Relaxed structures from a DFT study of N on O's site next to Sn on In's site in In2O3 (Ia-3)

They can include metastable forms and reference structures, such as a clean host or a free molecule. Learned potentials proposed many of the starting structures, and made any amorphous part.

A periodic cell (In63NO95Sn, charge +2), relaxed in HSE06:
160
Lattice="-10.1395 0 10.1395 -10.1395 0 -10.1395 0 -10.1395 -10.1395" pbc="T T T"
O -8.933 -9.039 -16.796
O -11.704 -8.942 -16.331
In -10.14 -7.606 -15.574
In -7.594 -9.805 -15.229
O -13.661 -8.945 -14.118
O -9.027 -8.566 -14.021
O -11.249 -6.633 -14.025
O -6.252 -9.032 -13.667
In -12.717 -7.596 -12.726
In -7.573 -7.614 -12.703
In -10.494 -5.057 -12.689
O -11.394 -9.082 -11.706
O -8.936 -6.173 -11.593
O -14.126 -8.576 -11.368
O -6.169 -6.626 -11.355
O -8.567 -8.947 -11.313
O -3.967 -8.578 -11.33
O -11.73 -6.274 -11.313
O -11.262 -3.516 -11.339
In -10.178 -7.648 -10.692
In -12.766 -9.828 -10.227
In -7.519 -5.357 -10.205
In -12.688 -4.721 -10.158
In -2.54 -9.804 -10.134
In -15.196 -7.585 -9.803
In -5.096 -7.622 -9.799
In -10.151 -2.566 -9.791
O -16.718 -8.959 -9.026
O -6.679 -8.942 -9.015
O -13.629 -6.255 -9.039
O -3.575 -6.244 -9.025
O -8.622 -4.057 -8.994
O -11.701 -1.203 -9.026
O -1.13 -8.576 -8.936
O -14.105 -3.499 -8.947
N -10.711 -8.219 -8.7
O -13.892 -9.004 -8.604
O -3.902 -9.02 -8.577
O -9.582 -7.173 -8.581
O -16.396 -6.187 -8.577
O -6.405 -6.209 -8.588
O -11.35 -3.971 -8.568
O -8.942 -1.188 -8.568
In -15.519 -10.132 -7.615
Sn -10.421 -10.07 -7.57
In -17.734 -7.604 -7.61
In -2.554 -7.607 -7.609
In -12.605 -7.533 -7.615
In -14.864 -5.07 -7.602
In -4.749 -5.066 -7.613
In -7.597 -2.56 -7.597
In -12.685 -2.534 -7.607
In -10.481 -0.015 -7.608
In -7.62 -7.668 -7.544
In -9.862 -5.061 -7.516
O -1.212 -6.17 -6.662
O -16.409 -3.966 -6.635
O -6.265 -3.972 -6.644
O -14.017 -1.116 -6.642
O -8.943 -9.12 -6.535
O -11.341 -6.15 -6.514
O -16.306 -8.581 -6.283
O -6.193 -8.597 -6.252
O -14.075 -6.644 -6.28
O -3.979 -6.621 -6.283
O -9.016 -3.511 -6.252
O -11.254 -1.575 -6.266
O -11.66 -8.973 -6.207
O -18.72 -6.268 -6.19
O -8.572 -6.284 -6.194
O -13.648 -3.876 -6.179
O -3.499 -3.849 -6.198
O -6.61 -1.203 -6.197
In -15.206 -2.545 -5.417
In -5.065 -2.532 -5.412
In -10.134 -7.591 -5.339
In -2.537 -5.398 -5.092
In -17.746 -4.738 -5.073
In -7.602 -4.731 -5.056
In -12.674 -0.343 -5.084
In -7.576 -9.833 -5.007
In -12.697 -5.4 -5.028
In -15.192 -7.615 -4.746
In -5.086 -7.589 -4.736
In -10.141 -2.538 -4.722
O -13.625 -8.934 -3.954
O -16.77 -6.27 -3.961
O -6.65 -6.269 -3.95
O -1.561 -3.858 -3.98
O -8.564 -1.199 -3.961
O -11.698 -3.877 -3.937
O -16.327 -3.506 -3.88
O -6.184 -3.504 -3.883
O -14.093 -1.568 -3.882
O -3.948 -1.558 -3.887
O -9.019 -8.582 -3.84
O -11.253 -6.638 -3.819
O -6.268 -9.012 -3.494
O -14.015 -6.196 -3.505
O -3.885 -6.167 -3.534
O -19.077 -3.98 -3.488
O -8.947 -3.951 -3.493
O -11.336 -1.115 -3.51
In -15.53 -5.059 -2.569
In -12.675 -2.548 -2.553
In -14.888 -0.014 -2.571
In -9.788 -0.024 -2.57
In -12.676 -7.601 -2.504
In -7.608 -7.603 -2.506
In -10.479 -5.063 -2.504
In -5.42 -5.065 -2.537
In -17.744 -2.531 -2.54
In -7.597 -2.535 -2.536
In -2.542 -2.534 -2.543
In -4.721 0 -2.539
O -11.338 -9.028 -1.551
O -14.012 -3.96 -1.569
O -3.879 -3.952 -1.576
O -16.406 -1.111 -1.568
O -6.265 -1.107 -1.568
O -8.946 -6.184 -1.545
O -6.18 -6.624 -1.193
O -11.261 -3.474 -1.172
O -19.164 -1.591 -1.176
O -9.019 -1.548 -1.171
O -8.575 -8.955 -1.082
O -11.71 -6.251 -1.074
O -6.64 -3.867 -1.113
O -16.75 -3.844 -1.134
O -13.656 -1.229 -1.132
O -3.505 -1.197 -1.12
In -10.142 -7.604 -0.324
In -15.207 -2.531 -0.349
In -5.076 -2.531 -0.343
In -7.604 -5.401 0.008
In -12.686 -4.711 0.009
In -17.738 -0.356 0.011
In -7.603 -0.334 -0.014
In -10.129 -2.513 0.348
O -8.581 -3.848 1.123
O -9.021 -6.621 1.204
O -14.081 -3.473 1.197
O -16.323 -1.584 1.198
O -6.222 -1.558 1.193
O -11.65 -0.957 1.174
O -11.334 -3.862 1.577
O -8.986 -1.065 1.625
In -9.801 -5.058 2.536
In -12.671 -2.495 2.543
In -5.419 -0.015 2.54
In -7.601 -2.541 2.554
O -13.978 -1.088 3.5
O -11.155 -1.477 3.807
O -9.029 -3.503 3.886
O -6.634 -1.207 3.967
In -12.668 -0.326 5.086
In -10.126 -2.53 5.414
O -8.579 -1.208 6.212
O -11.329 -1.118 6.614
In -9.803 -0.007 7.635

A periodic cell (In63NO95Sn, charge +1, net moment 1 μB), relaxed in HSE06:
160
Lattice="-10.1395 0 10.1395 -10.1395 0 -10.1395 0 -10.1395 -10.1395" pbc="T T T"
In -10.483 -10.135 -17.744
O -8.942 -9.022 -16.773
O -11.707 -8.943 -16.324
In -10.14 -7.604 -15.551
In -7.611 -9.797 -15.204
O -13.64 -8.944 -14.074
O -9.031 -8.572 -14.006
O -11.257 -6.639 -14.006
O -6.269 -9.028 -13.637
In -9.796 -10.137 -12.664
In -12.676 -7.601 -12.666
In -7.607 -7.604 -12.671
In -10.48 -5.068 -12.681
O -8.947 -6.182 -11.704
O -11.33 -9.018 -11.648
O -14.09 -8.576 -11.301
O -3.953 -8.57 -11.335
O -6.183 -6.635 -11.336
O -11.244 -3.504 -11.34
O -8.579 -8.943 -11.243
O -11.708 -6.266 -11.242
In -10.137 -7.592 -10.478
In -12.685 -9.799 -10.135
In -2.534 -9.792 -10.142
In -7.6 -5.411 -10.143
In -12.651 -4.715 -10.139
In -15.221 -7.603 -9.797
In -5.072 -7.606 -9.795
In -10.136 -2.522 -9.801
O -6.643 -8.95 -9.022
O -16.75 -8.948 -9.017
O -13.562 -6.306 -8.968
O -3.507 -6.264 -9.024
O -8.571 -3.874 -9.03
O -11.709 -1.189 -9.024
O -1.115 -8.569 -8.949
O -9.034 -6.639 -8.945
O -14.088 -3.535 -8.95
O -11.294 -8.527 -8.846
O -3.879 -9.024 -8.573
O -16.369 -6.186 -8.58
O -6.273 -6.19 -8.572
O -11.329 -3.934 -8.579
O -8.943 -1.11 -8.574
O -13.983 -8.964 -8.508
In -17.74 -7.604 -7.6
Sn -12.691 -7.581 -7.588
In -7.616 -7.608 -7.61
In -2.535 -7.605 -7.606
In -14.87 -5.051 -7.6
In -9.797 -5.056 -7.62
In -4.728 -5.075 -7.606
In -12.673 -2.527 -7.604
In -7.606 -2.534 -7.606
O -11.4 -6.164 -6.719
O -8.991 -9.044 -6.647
O -1.193 -6.185 -6.636
O -16.405 -3.958 -6.63
O -6.271 -3.963 -6.64
O -14.018 -1.12 -6.633
O -16.321 -8.569 -6.259
O -6.214 -8.572 -6.262
O -14.07 -6.676 -6.3
O -3.958 -6.643 -6.263
O -9.029 -3.508 -6.267
O -11.257 -1.563 -6.261
O -18.709 -6.262 -6.186
O -8.612 -6.27 -6.189
O -13.653 -3.885 -6.186
O -3.499 -3.879 -6.191
O -6.64 -1.195 -6.18
N -11.847 -8.821 -6.096
In -10.135 -7.594 -5.394
In -15.215 -2.527 -5.406
In -5.077 -2.549 -5.421
In -7.605 -9.802 -5.064
In -12.673 -5.387 -5.059
In -2.536 -5.418 -5.071
In -17.75 -4.725 -5.066
In -7.613 -4.73 -5.073
In -12.673 -0.338 -5.066
In -15.216 -7.612 -4.715
In -5.073 -7.606 -4.726
In -10.136 -2.524 -4.726
O -16.774 -6.266 -3.957
O -6.642 -6.266 -3.961
O -11.703 -3.855 -3.957
O -1.565 -3.874 -3.965
O -8.576 -1.193 -3.953
O -13.647 -8.935 -3.949
O -9.015 -8.572 -3.877
O -11.257 -6.599 -3.89
O -16.328 -3.502 -3.877
O -6.185 -3.509 -3.88
O -14.094 -1.562 -3.873
O -3.962 -1.571 -3.879
O -6.259 -9.024 -3.503
O -14.018 -6.178 -3.532
O -3.877 -6.189 -3.5
O -19.084 -3.953 -3.506
O -8.945 -3.952 -3.509
O -11.337 -1.098 -3.492
In -12.673 -7.596 -2.537
In -7.602 -7.605 -2.535
In -15.554 -5.067 -2.539
In -10.478 -5.058 -2.533
In -5.412 -5.068 -2.543
In -17.746 -2.534 -2.534
In -12.676 -2.527 -2.533
In -7.6 -2.537 -2.543
In -2.532 -2.541 -2.535
In -14.869 -0.003 -2.532
In -4.726 0.001 -2.528
O -11.332 -9.019 -1.577
O -8.944 -6.184 -1.568
O -14.014 -3.954 -1.573
O -3.866 -3.965 -1.561
O -16.404 -1.115 -1.564
O -6.258 -1.121 -1.571
O -6.177 -6.635 -1.196
O -11.258 -3.503 -1.198
O -19.163 -1.56 -1.198
O -9.017 -1.569 -1.202
O -8.568 -8.943 -1.113
O -11.704 -6.262 -1.123
O -16.775 -3.875 -1.118
O -6.631 -3.877 -1.121
O -13.648 -1.192 -1.105
O -3.5 -1.198 -1.118
In -10.135 -7.604 -0.345
In -15.215 -2.539 -0.344
In -5.063 -2.543 -0.349
In -7.601 -5.415 -0.008
In -12.679 -4.73 -0.005
In -17.741 -0.342 0
In -7.585 -0.349 -0.016
In -10.124 -2.556 0.323
O -8.566 -3.886 1.113
O -11.689 -1.175 1.102
O -9.005 -6.64 1.193
O -14.092 -3.506 1.189
O -16.32 -1.56 1.198
O -6.169 -1.575 1.192
O -8.921 -1.137 1.538
O -11.328 -3.945 1.559
In -9.794 -5.072 2.534
In -12.675 -2.542 2.523
In -7.591 -2.547 2.528
In -10.432 -0.058 2.495
In -5.415 0 2.534
In -15.56 -0.004 2.552
O -14.024 -1.139 3.485
O -11.238 -1.53 3.849
O -9.027 -3.497 3.869
O -6.641 -1.194 3.949
In -12.701 -0.38 5.078
In -10.135 -2.533 5.409
O -8.576 -1.193 6.185
O -11.335 -1.127 6.627
In -9.798 0 7.602

A periodic cell (In63NO95Sn), relaxed in HSE06:
160
Lattice="-10.1395 0 10.1395 -10.1395 0 -10.1395 0 -10.1395 -10.1395" pbc="T T T"
O -8.95 -9.023 -16.778
O -11.711 -8.951 -16.323
In -10.143 -7.604 -15.554
In -7.611 -9.79 -15.202
O -13.653 -8.946 -14.093
O -9.019 -8.566 -14.022
O -11.256 -6.624 -14.028
O -6.266 -9.025 -13.636
In -14.862 -10.134 -12.665
In -9.795 -10.134 -12.68
In -12.675 -7.6 -12.681
In -7.612 -7.602 -12.667
In -10.483 -5.067 -12.678
O -11.335 -9.015 -11.779
O -8.957 -6.19 -11.694
O -8.574 -8.946 -11.255
O -14.1 -8.569 -11.309
O -3.955 -8.57 -11.33
O -6.18 -6.632 -11.337
O -11.724 -6.238 -11.28
O -11.251 -3.488 -11.337
In -10.163 -7.605 -10.451
In -12.638 -9.772 -10.141
In -2.537 -9.794 -10.138
In -7.597 -5.409 -10.14
In -12.662 -4.718 -10.147
In -15.219 -7.608 -9.787
In -5.072 -7.605 -9.791
In -10.136 -2.527 -9.796
O -16.78 -8.946 -9.019
O -6.639 -8.948 -9.019
O -13.593 -6.276 -8.976
O -3.498 -6.269 -9.028
O -8.566 -3.858 -9.032
O -11.709 -1.195 -9.024
O -1.116 -8.573 -8.947
N -11.312 -8.54 -8.93
O -8.984 -6.605 -8.937
O -14.09 -3.521 -8.949
O -3.877 -9.029 -8.569
O -16.385 -6.186 -8.572
O -6.253 -6.188 -8.568
O -11.328 -3.953 -8.573
O -8.945 -1.109 -8.572
O -14.048 -8.947 -8.472
In -10.491 -10.102 -7.666
In -15.568 -10.135 -7.584
In -17.75 -7.604 -7.604
Sn -12.634 -7.613 -7.643
In -7.609 -7.605 -7.6
In -2.537 -7.606 -7.604
In -14.862 -5.07 -7.602
In -9.783 -5.068 -7.619
In -4.721 -5.069 -7.607
In -12.673 -2.54 -7.606
In -7.603 -2.531 -7.605
In -10.487 0 -7.604
O -11.364 -6.208 -6.69
O -8.957 -9.027 -6.613
O -1.193 -6.192 -6.641
O -16.402 -3.961 -6.634
O -6.264 -3.954 -6.635
O -14.017 -1.132 -6.635
O -16.338 -8.56 -6.251
O -6.19 -8.574 -6.262
O -14.019 -6.718 -6.316
O -3.954 -6.634 -6.264
O -9.026 -3.506 -6.269
O -11.259 -1.572 -6.268
O -11.788 -8.873 -6.164
O -18.712 -6.261 -6.189
O -8.597 -6.262 -6.174
O -13.65 -3.906 -6.187
O -3.497 -3.872 -6.191
O -6.641 -1.19 -6.179
In -10.137 -7.615 -5.409
In -15.213 -2.537 -5.41
In -5.068 -2.537 -5.415
In -7.606 -9.798 -5.066
In -12.664 -5.421 -5.072
In -2.532 -5.41 -5.074
In -17.75 -4.726 -5.067
In -7.607 -4.725 -5.07
In -12.677 -0.347 -5.065
In -15.205 -7.619 -4.726
In -5.072 -7.604 -4.727
In -10.14 -2.536 -4.729
O -16.77 -6.267 -3.96
O -6.64 -6.264 -3.954
O -11.706 -3.88 -3.962
O -1.565 -3.863 -3.964
O -8.576 -1.194 -3.957
O -13.651 -8.952 -3.94
O -9.029 -8.574 -3.865
O -11.254 -6.633 -3.892
O -16.327 -3.505 -3.877
O -6.186 -3.503 -3.876
O -14.096 -1.569 -3.873
O -3.958 -1.566 -3.876
O -6.266 -9.024 -3.499
O -14.019 -6.188 -3.537
O -3.879 -6.183 -3.508
O -19.086 -3.951 -3.505
O -8.946 -3.954 -3.507
O -11.333 -1.127 -3.512
In -12.676 -7.609 -2.538
In -7.604 -7.605 -2.532
In -15.552 -5.07 -2.54
In -10.482 -5.069 -2.539
In -5.413 -5.067 -2.538
In -17.744 -2.535 -2.533
In -12.671 -2.529 -2.53
In -7.607 -2.533 -2.535
In -2.534 -2.53 -2.539
In -4.732 -0.002 -2.528
O -11.335 -9.025 -1.567
O -8.947 -6.185 -1.568
O -14.012 -3.954 -1.574
O -3.875 -3.952 -1.565
O -16.402 -1.115 -1.564
O -6.266 -1.118 -1.563
O -6.183 -6.633 -1.189
O -11.254 -3.514 -1.201
O -19.161 -1.561 -1.194
O -9.027 -1.571 -1.199
O -8.572 -8.943 -1.111
O -11.709 -6.269 -1.129
O -16.769 -3.873 -1.117
O -6.636 -3.877 -1.118
O -13.638 -1.176 -1.11
O -3.505 -1.194 -1.114
In -10.14 -7.605 -0.346
In -15.202 -2.529 -0.343
In -5.071 -2.536 -0.344
In -7.604 -5.412 -0.003
In -12.674 -4.73 -0.002
In -17.743 -0.344 0.001
In -7.611 -0.343 -0.001
In -10.139 -2.544 0.34
O -8.569 -3.88 1.117
O -11.719 -1.254 1.085
O -9.015 -6.638 1.189
O -14.096 -3.509 1.19
O -16.319 -1.558 1.199
O -6.18 -1.571 1.196
O -11.333 -3.977 1.566
O -8.939 -1.12 1.562
In -9.795 -5.074 2.533
In -12.666 -2.533 2.528
In -7.608 -2.533 2.535
In -5.416 -0.004 2.535
O -14.02 -1.118 3.501
O -9.029 -3.5 3.874
O -11.248 -1.514 3.861
O -6.636 -1.196 3.956
In -12.684 -0.34 5.064
In -10.143 -2.519 5.401
O -8.573 -1.195 6.188
O -11.337 -1.105 6.628
In -9.796 -0.001 7.607

A periodic cell (In63NO95Sn, charge +2), relaxed in DD-r2SCAN (23.2% exact exchange):
160
Lattice="-10.079 0 10.079 -10.079 0 -10.079 0 -10.079 -10.079" pbc="T T T"
O -8.878 -8.985 -16.694
O -11.634 -8.885 -16.228
In -10.08 -7.558 -15.479
In -7.549 -9.744 -15.136
O -13.578 -8.887 -14.034
O -8.976 -8.511 -13.933
O -11.178 -6.592 -13.936
O -6.217 -8.978 -13.582
In -4.694 -10.077 -12.601
In -7.528 -7.564 -12.626
In -12.64 -7.548 -12.647
In -10.43 -5.023 -12.612
O -11.323 -9.025 -11.636
O -8.88 -6.127 -11.528
O -14.041 -8.522 -11.297
O -3.947 -8.525 -11.262
O -6.13 -6.584 -11.285
O -11.192 -3.493 -11.271
O -8.513 -8.888 -11.24
O -11.66 -6.235 -11.239
In -10.113 -7.596 -10.628
In -12.682 -9.762 -10.159
In -2.525 -9.745 -10.071
In -7.475 -5.323 -10.141
In -12.613 -4.692 -10.095
In -5.065 -7.575 -9.739
In -15.106 -7.537 -9.742
In -10.09 -2.55 -9.731
O -16.618 -8.901 -8.973
O -6.64 -8.884 -8.96
O -13.547 -6.218 -8.983
O -3.552 -6.208 -8.972
O -11.631 -1.197 -8.973
O -1.12 -8.524 -8.879
O -8.57 -4.026 -8.94
O -14.024 -3.476 -8.889
N -10.656 -8.181 -8.65
O -13.808 -8.953 -8.546
O -3.877 -8.968 -8.523
O -9.523 -7.123 -8.538
O -6.367 -6.167 -8.532
O -16.301 -6.144 -8.523
O -11.285 -3.951 -8.515
O -8.887 -1.175 -8.515
In -15.425 -10.07 -7.567
In -17.628 -7.557 -7.563
In -2.538 -7.56 -7.561
In -12.535 -7.488 -7.563
In -14.776 -5.037 -7.554
In -4.722 -5.035 -7.566
In -12.608 -2.518 -7.559
In -7.553 -2.543 -7.55
In -10.417 -0.013 -7.562
Sn -10.357 -10.014 -7.518
In -7.576 -7.62 -7.499
In -9.804 -5.032 -7.473
O -1.207 -6.129 -6.621
O -16.312 -3.942 -6.594
O -6.231 -3.949 -6.601
O -13.931 -1.105 -6.599
O -8.888 -9.065 -6.496
O -11.277 -6.113 -6.476
O -11.59 -8.919 -6.166
O -16.206 -8.527 -6.245
O -6.154 -8.543 -6.213
O -13.995 -6.602 -6.24
O -3.958 -6.581 -6.245
O -8.522 -6.246 -6.155
O -3.478 -3.823 -6.157
O -8.966 -3.488 -6.215
O -11.184 -1.565 -6.229
O -6.571 -1.196 -6.155
O -18.607 -6.23 -6.148
O -13.564 -3.849 -6.137
In -15.115 -2.527 -5.382
In -5.036 -2.516 -5.377
In -10.075 -7.544 -5.305
In -2.522 -5.364 -5.06
In -12.598 -0.339 -5.051
In -7.529 -9.771 -4.974
In -12.621 -5.365 -4.994
In -17.639 -4.707 -5.042
In -7.559 -4.701 -5.025
In -15.103 -7.567 -4.714
In -5.055 -7.542 -4.705
In -10.081 -2.521 -4.693
O -1.552 -3.831 -3.957
O -13.543 -8.877 -3.93
O -16.669 -6.231 -3.938
O -6.612 -6.231 -3.928
O -11.628 -3.85 -3.913
O -16.227 -3.482 -3.852
O -6.145 -3.48 -3.855
O -14.011 -1.556 -3.853
O -3.928 -1.548 -3.858
O -8.513 -1.191 -3.938
O -8.968 -8.529 -3.813
O -11.184 -6.597 -3.792
O -6.231 -8.958 -3.468
O -13.93 -6.155 -3.479
O -3.86 -6.125 -3.51
O -18.96 -3.956 -3.466
O -8.891 -3.929 -3.47
O -11.27 -1.103 -3.486
In -14.796 -0.011 -2.551
In -9.73 -0.02 -2.553
In -12.601 -7.553 -2.486
In -7.562 -7.556 -2.489
In -15.437 -5.025 -2.55
In -10.415 -5.03 -2.486
In -5.388 -5.032 -2.52
In -17.636 -2.513 -2.522
In -12.599 -2.529 -2.534
In -7.553 -2.517 -2.518
In -2.526 -2.517 -2.525
O -13.925 -3.936 -1.556
O -3.854 -3.929 -1.564
O -16.308 -1.099 -1.555
O -6.231 -1.095 -1.557
O -11.273 -8.975 -1.54
O -8.89 -6.143 -1.534
O -6.14 -6.582 -1.185
O -11.191 -3.451 -1.164
O -19.05 -1.58 -1.169
O -8.969 -1.535 -1.164
O -8.524 -8.897 -1.071
O -11.64 -6.214 -1.063
O -16.65 -3.816 -1.121
O -6.601 -3.839 -1.102
O -13.57 -1.219 -1.117
O -3.484 -1.191 -1.108
In -10.082 -7.557 -0.319
In -15.114 -2.512 -0.344
In -5.046 -2.513 -0.338
In -7.558 -5.366 0.01
In -12.609 -4.683 0.013
In -17.632 -0.35 0.014
In -7.559 -0.33 -0.012
In -10.07 -2.494 0.348
O -8.53 -3.82 1.114
O -8.97 -6.581 1.201
O -14 -3.451 1.196
O -16.223 -1.572 1.197
O -6.181 -1.547 1.189
O -11.578 -0.955 1.171
O -11.268 -3.841 1.57
O -8.928 -1.054 1.618
In -9.743 -5.026 2.522
In -12.596 -2.479 2.53
In -7.555 -2.524 2.539
In -5.386 -0.013 2.527
O -13.892 -1.078 3.483
O -11.085 -1.469 3.787
O -8.978 -3.48 3.861
O -6.596 -1.2 3.948
In -12.593 -0.323 5.059
In -10.065 -2.513 5.384
O -8.528 -1.2 6.174
O -11.263 -1.107 6.578
In -9.745 -0.006 7.592

A periodic cell (In63NO95Sn, charge +1, net moment 1 μB), relaxed in DD-r2SCAN (23.2% exact exchange):
160
Lattice="-10.079 0 10.079 -10.079 0 -10.079 0 -10.079 -10.079" pbc="T T T"
In -10.421 -10.074 -17.637
O -8.887 -8.971 -16.672
O -11.638 -8.887 -16.223
In -10.081 -7.559 -15.457
In -7.566 -9.738 -15.112
O -13.56 -8.889 -13.992
O -8.981 -8.521 -13.919
O -11.188 -6.601 -13.919
O -6.235 -8.977 -13.555
In -9.74 -10.076 -12.588
In -12.601 -7.558 -12.589
In -7.563 -7.558 -12.594
In -10.418 -5.039 -12.603
O -11.266 -8.968 -11.578
O -8.893 -6.144 -11.632
O -3.933 -8.519 -11.268
O -6.145 -6.596 -11.27
O -11.176 -3.484 -11.273
O -8.529 -8.887 -11.171
O -14.01 -8.525 -11.235
O -11.641 -6.232 -11.17
In -10.079 -7.548 -10.412
In -12.612 -9.742 -10.072
In -2.52 -9.733 -10.081
In -7.557 -5.378 -10.081
In -12.578 -4.688 -10.077
In -15.13 -7.556 -9.739
In -5.043 -7.56 -9.736
In -10.077 -2.507 -9.742
O -16.651 -8.892 -8.966
O -6.604 -8.894 -8.969
O -3.486 -6.229 -8.972
O -8.521 -3.848 -8.978
O -11.64 -1.184 -8.972
O -1.106 -8.517 -8.892
O -8.985 -6.6 -8.888
O -13.482 -6.269 -8.916
O -14.008 -3.512 -8.893
O -11.225 -8.475 -8.789
O -3.855 -8.973 -8.52
O -13.898 -8.911 -8.456
O -6.239 -6.15 -8.519
O -16.275 -6.146 -8.528
O -11.265 -3.913 -8.526
O -8.888 -1.1 -8.521
In -17.635 -7.558 -7.554
In -7.571 -7.562 -7.563
In -2.521 -7.56 -7.56
In -14.784 -5.021 -7.553
In -9.739 -5.024 -7.574
In -4.702 -5.045 -7.56
In -12.6 -2.512 -7.558
In -7.561 -2.517 -7.56
Sn -12.616 -7.533 -7.543
O -11.334 -6.125 -6.679
O -8.937 -8.99 -6.606
O -1.189 -6.145 -6.595
O -16.311 -3.938 -6.589
O -6.237 -3.942 -6.6
O -13.934 -1.11 -6.592
O -13.988 -6.637 -6.264
O -16.221 -8.517 -6.223
O -6.175 -8.52 -6.225
O -3.939 -6.603 -6.227
O -8.979 -3.485 -6.231
O -11.189 -1.554 -6.225
N -11.78 -8.767 -6.055
O -18.599 -6.227 -6.146
O -8.56 -6.233 -6.149
O -13.573 -3.859 -6.146
O -3.479 -3.854 -6.15
O -6.601 -1.189 -6.139
In -10.073 -7.546 -5.36
In -15.126 -2.511 -5.372
In -5.048 -2.534 -5.387
In -7.562 -9.743 -5.033
In -12.598 -5.353 -5.028
In -2.522 -5.386 -5.039
In -17.645 -4.698 -5.034
In -7.568 -4.702 -5.042
In -12.599 -0.336 -5.035
In -15.126 -7.567 -4.687
In -5.044 -7.562 -4.697
In -10.077 -2.508 -4.697
O -13.566 -8.882 -3.927
O -11.189 -6.56 -3.864
O -16.675 -6.231 -3.935
O -6.604 -6.231 -3.94
O -11.635 -3.829 -3.936
O -1.557 -3.85 -3.943
O -6.147 -3.488 -3.854
O -3.943 -1.564 -3.851
O -8.526 -1.187 -3.931
O -8.965 -8.52 -3.85
O -16.229 -3.481 -3.85
O -14.014 -1.553 -3.846
O -6.225 -8.974 -3.48
O -3.853 -6.15 -3.478
O -13.933 -6.139 -3.51
O -18.97 -3.932 -3.484
O -8.89 -3.931 -3.486
O -11.273 -1.088 -3.47
In -12.599 -7.551 -2.521
In -7.558 -7.56 -2.519
In -15.462 -5.037 -2.522
In -10.416 -5.028 -2.516
In -5.38 -5.038 -2.527
In -17.641 -2.518 -2.518
In -12.602 -2.512 -2.517
In -7.556 -2.521 -2.527
In -2.518 -2.527 -2.518
In -14.782 -0.003 -2.516
In -4.699 0.001 -2.513
O -11.268 -8.967 -1.566
O -8.889 -6.144 -1.559
O -13.93 -3.934 -1.563
O -3.843 -3.945 -1.551
O -16.309 -1.106 -1.554
O -6.224 -1.112 -1.561
O -6.139 -6.595 -1.191
O -11.19 -3.481 -1.192
O -19.053 -1.551 -1.191
O -8.967 -1.559 -1.196
O -8.517 -8.887 -1.102
O -11.636 -6.226 -1.113
O -6.593 -3.852 -1.11
O -16.677 -3.85 -1.107
O -13.568 -1.187 -1.094
O -3.479 -1.193 -1.107
In -10.076 -7.558 -0.342
In -15.125 -2.525 -0.34
In -5.034 -2.527 -0.345
In -7.556 -5.381 -0.007
In -12.604 -4.702 -0.004
In -17.636 -0.339 0.001
In -7.54 -0.346 -0.015
In -10.064 -2.54 0.322
O -8.515 -3.86 1.105
O -11.62 -1.17 1.095
O -8.956 -6.6 1.188
O -14.012 -3.484 1.185
O -16.22 -1.55 1.194
O -6.13 -1.565 1.188
O -8.866 -1.127 1.53
O -11.263 -3.924 1.551
In -9.738 -5.042 2.52
In -12.6 -2.528 2.51
In -7.546 -2.532 2.514
In -10.37 -0.056 2.481
In -15.466 -0.003 2.537
In -5.383 0 2.52
O -13.939 -1.13 3.465
O -8.977 -3.476 3.845
O -11.169 -1.522 3.827
O -6.603 -1.188 3.929
In -12.627 -0.381 5.052
In -10.077 -2.519 5.378
O -8.526 -1.188 6.146
O -11.271 -1.118 6.591
In -9.742 0 7.558
